First-principles data

Compound; Symmetry; System; Functional; Remark; Result
α-Al2O3; -; complex formed by an Al vacancy and Ge on the Al site (V_Al–Ge_Al), charge 0, spin 1, about C1 symmetry, nucleus: Ge with 6 O at 1.84 to 1.95 Å, part of the defect, 3.81 Å from the atom with the most spin; PBEsol on HSE06 geometries; "the ground state is unsure; the isotropic part lacks core polarization"; "a_iso(⁷³Ge) 0.54 MHz; anisotropic ⁷³Ge hyperfine coupling constant b (A∥ = a + 2b) -0.02 MHz"
Si(100)-(2×1), with one H on each dimer atom; -; "etch step (*Si)2Si(OH)2 + HF(g) → (*Si)SiF(OH)2 + *SiH (HF breaking the Si-Si back bond; once the site has reacted with 1 H2O), 1.18 nm² cell"; rev-vdW-DF2//r2SCAN+rVV10; r2SCAN+rVV10 missed its lab check on barriers; "E_a from the adsorbed state 1.43 eV; transition-state energy relative to the separated reactants 1.03 eV; reverse activation barrier, E_a,rev 2.17 eV"
heavily silicon-doped InP (F-43m, 1.2×10²¹ dopant atoms/cm³ on 6.25% of the phosphorus sites); -; periodically arranged neutral impurities, cell dimensions from r2SCAN+rVV10 for the undoped crystal, no spin-orbit interaction; TASK on r2SCAN geometries; the same calculation in HSE06 missed its lab check; shift of the absorption edge to higher energy 0.368 eV
amorphous mixed oxide of indium, gallium and zinc in the atomic proportions 1:3:2; -; "Ga atom (neighbours O at 1.81, 1.82 and 1.87 Å; H at 1.65 Å; nearest metal Ga at 2.81 Å; 1.65 Å from the defect) at an O vacancy holding one H (charge +1; as H on metal; the missing O was bonded to 3 Ga; nearest metals Ga at 1.7 Å, Ga at 2.0 Å, Ga at 2.2 Å, Ga at 3.5 Å and Ga at 3.5 Å)"; HSE06 on r2SCAN geometries; "such values missed their lab check; a learned potential made the glass"; "C_Q (e²qQ/h) of ⁷¹Ga 21.1 MHz; η_Q 0.43"
N_O defect in amorphous InGaZnO4; -; O site, originally CN = 3 with r(O–Ga) = 1.84, 1.88 Å and r(O–Zn) = 2.03 Å; HISS; "a learned potential made the glass; not checked against measurements, and a related check on crystals missed; a single hole may be bound too weakly; one site in one model"; "(0/+) CTL below the CBM 1.46 eV; (-/0) CTL below the CBM 1.16 eV; (0/+) CTL above the VBM 1.99 eV; (-/0) CTL above the VBM 2.29 eV"
dissociation of adsorbed SiClF3 into SiClF2* and F* on Si-terminated NiSi2(111); -; -; rev-vdW-DF2; -; "F–Si distance in the transition state, breaking bond 1.78 Å; magnitude of the TS imaginary frequency with the slab atoms held fixed 69 cm-1; net atomic Bader charges summed over the adsorbate in the transition state -0.52 e; zero-point vibrational energy correction to the forward reaction barrier -0.04 eV"
Sc-substituted m-phase Hf0.5Zr0.5O2 (P21/c) with a Sc cation fraction of 6.25% and a compensating O-vacancy fraction of 1.56%; -; 0% biaxial strain relative to the polar phase's (001) plane, lowest-energy orientation for this phase, one Hf15Zr15Sc2O63 SQS cell; HSE06 on r2SCAN+rVV10 geometries; not checked against measurements; "energy of the highest filled state with respect to the polar Pca2_1 film's, with the anions as the alignment reference -0.08 eV; ΔE_CBM vs polar Pca21 film (anion alignment) 0.01 eV"
bare Pt(111); -; "reaction RuCp2 → C10H9Ru* + H* (by C-H scission; RuCp2 = bis(cyclopentadienyl)ruthenium), 1.07 nm² cell, gas at 10 Pa"; transition-state theory on r2SCAN+rVV10; "this method missed its lab check on sticking probabilities; a higher saddle may lie on the way; assumes that the H is carried off; crowded by its periodic images; its electronic state is in doubt; the adsorbed molecule has a nearly broken bond; with estimated vibrations"; "log10 of the net turnover frequency in s⁻¹ at 150 °C, neglecting competing reactions 4.1; log10 of the net turnover frequency in s⁻¹ at 250 °C, neglecting competing reactions 4.2; log10 of the net turnover frequency in s⁻¹ at 350 °C, neglecting competing reactions 4.1; log10 of the net turnover frequency in s⁻¹ at 450 °C, neglecting competing reactions 4.1"
an adlayer of SiH on Si-terminated tetragonal MoSi2(112); -; 1.24 nm² cell; optB88-vdW//rev-vdW-DF2; "not checked against measurements; the surface itself rearranges"; E_form per adsorbate (mean, 13.7 nm⁻², reference states SiH4(g), H2(g)) 0.05 eV
gaseous NbF2Cl; -; name: chlorodifluoroniobium; binary-encounter-Bethe (BEB) theory on Hartree-Fock orbitals with an ωB97M-V threshold; "not checked against measurements; Hartree-Fock's electronic state may differ from DFT's"; "maximum total electron ionization cross section σ_max 8.86 Å²; electron kinetic energy at the ionisation cross-section peak (E_peak) 88 eV"
the reaction cyclo[CH2CH2CH2CH2CH2]* → cyclo[CH2CH2CH2CH2CH]* + H* on Si-terminated CoSi2(111); -; -; optB88-vdW//rev-vdW-DF2; not checked against measurements; reaction energy with each species adsorbed separately -0.07 eV
substrate-free HfO2 film with a thickness of 6 cation layers, cut parallel to the (001) plane of the polar Pca21 crystal; -; polar axis: c, substitution: O → 2 Cl, substitutions per face per cell: 1, cell area: 26 Å², face labels: by as-cut polarization; r2SCAN+rVV10; "not checked against measurements; the film left that phase as it relaxed, and what it became depends on the search"; "average cation Bader charge in cation layer 1 (counted from the positive polar surface) 2.55 e; average cation Bader charge in cation layer 2 (counted from the positive polar surface) 2.65 e; average cation Bader charge in cation layer 3 (counted from the positive polar surface) 2.65 e; average cation Bader charge in cation layer 4 (counted from the positive polar surface) 2.65 e; average cation Bader charge in cation layer 5 (counted from the positive polar surface) 2.64 e; average cation Bader charge in cation layer 6 (counted from the positive polar surface) 2.54 e"
gaseous MgCp(NHMe); -; name: (cyclopentadienyl)(methylamido)magnesium; r2SCAN-D4//ωB97X-D3(BJ); "not checked against measurements; the ion is at best metastable"; "EA_adiab 0.13 eV; E(neutral) − E(anion) at the anion's equilibrium geometry 0.70 eV"
the reaction TaCpN(CO)* → TaCpN* + CO* on N-terminated ε-TaN(10-11); -; -; rev-vdW-DF2; this method missed its lab check; E_a from the adsorbed reactant 0.59 eV
orthorhombic B7ReY3; No. 63; r²SCAN geometry, a < c < b setting; HSE06 + Boltzmann transport with a constant mean free path; "the same calculation in r2SCAN missed its lab check; the mean Hall coefficient's sign depends on the scattering that is assumed"; "weak-field ordinary Hall coefficient at 295 K with the magnetic field along the a axis -4.04 ×10⁻¹⁰ m³/C; ordinary low-field Hall coefficient R_H for B ∥ b at 295 K (negative for electrons) 9.64 ×10⁻¹⁰ m³/C; low-field ordinary Hall coefficient R_H at 295 K for B ∥ c 11.3 ×10⁻¹⁰ m³/C; directionally averaged low-field Hall coefficient R_0 at T = 295 K 5.62 ×10⁻¹⁰ m³/C"
Gd-doped wurtzite Ga0.75Sc0.25N with Gd on 16.7% of cation sites; -; no applied stress, one SQS realization with cell contents Ga28Sc12Gd8N48, uniformly poled (one domain); r2SCAN+rVV10; -; "clamped-ion piezoelectric coefficient e33 -0.83 C/m²; internal-strain part of the piezoelectric stress constant e33 2.93 C/m²; elastic stiffness coefficient C33, clamped-ion contribution 327 GPa"
the gas-phase silylation Si(CH3)3(N(CH3)2) + SiH4 → CH3N(CH3)Si(CH3)2SiH3 + CH4; -; -; PBE0-D3(BJ)//ωB97X-D3(BJ); not checked against measurements; H(products) − H(reactants) at 298 K -3.5 kJ/mol
gaseous [BMe2(OAc)]2; -; -; PBE0-D3(BJ); -; "total dipole moment 1.44 D; HOMO energy level -7.54 eV; theoretical ε_LUMO − ε_HOMO 6.73 eV; ZPE correction to the electronic energy 692.6 kJ/mol; S⦵(298 K) 545 J/(mol K); wavenumber of the strongest IR-active mode in the harmonic approximation 1700 cm-1"
gaseous InMe(NH2)2; -; -; PBE0-D3(BJ); -; "total dipole moment 1.64 D; HOMO energy level -6.55 eV; theoretical ε_LUMO − ε_HOMO 5.74 eV; ZPE correction to the electronic energy 223.4 kJ/mol; S⦵(298 K) 373 J/(mol K); wavenumber of the strongest IR-active mode in the harmonic approximation 340 cm-1"
(001) MgO/BeO superlattice in the rock-salt structure; -; 1:1 cation-layer sequence, relaxed to zero stress, P21, a_pc ≤ b_pc; r2SCAN+rVV10; "not checked against measurements; the rock-salt cell is probably only metastable"; "average polar shift of Mg in the a direction 0.155 Å; average polar shift of Mg in the b direction 0.000 Å; mean polar displacement Δ_Mg along c 0.000 Å; formal-charge ionic polarization 57.5 μC cm⁻²"
amorphous mixed oxide of indium, gallium and zinc in the atomic proportions 5:1:3; -; "H atom (neighbours In at 1.96 Å (which has 5 O), In at 1.99 Å (5 O); nearest O at 2.81 and 2.82 Å) at an O vacancy holding two H (charge +2; as one H on metal and a hydroxyl; the missing O was bonded to 2 In and 1 Zn; nearest metals In at 2.0 Å, In at 2.1 Å, Zn at 2.3 Å, In at 3.2 Å and Zn at 3.3 Å)"; LAK on r2SCAN geometries; "such values missed their lab check, which had only other elements; a learned potential made the glass"; "²H quadrupole coupling C_Q (eQV_zz/h) 0.048 MHz; η_Q 0.26"
2H-WS2 (P63/mmc) with Nb on 3.12% of the W sites (5.7×10²⁰ cm⁻³); -; bulk layered crystal, periodic array of neutral dopants, at the undoped r2SCAN+rVV10 lattice, no spin-orbit coupling; TASK on r2SCAN+rVV10 geometries; the same calculation in HSE06 missed its lab check; "hole optical effective mass along c from the rigid bands of the pristine host at equal carrier density 0.914 m_e; m_opt,⊥c of the pristine host under rigid-band hole doping to the same carrier concentration 0.675 m_e"
gaseous BH2(NMe2); -; name: (dimethylamino)borane; CCSD(T)//ωB97X-D3(BJ); not checked against measurements; adiabatic ionization energy (AIE) 9.28 eV
otherwise H-covered Si(001)-2×1; -; "reaction SiHCl3(g) → SiHCl2* + Cl* (dissociative adsorption; SiHCl2 goes to the Ge atom and Cl to the Si atom) at neighbouring atoms of two dimers in one row (bare Si and bare Ge), 2.36 nm² cell"; rev-vdW-DF2//r2SCAN+rVV10; r2SCAN+rVV10 missed its lab check on barriers; "E_a from the adsorbed state 0.09 eV; transition-state energy relative to the separated reactants -0.33 eV; barrier for the reverse reaction 1.95 eV; overall reaction barrier, maximum energy rise from any state to a subsequent state 0.09 eV"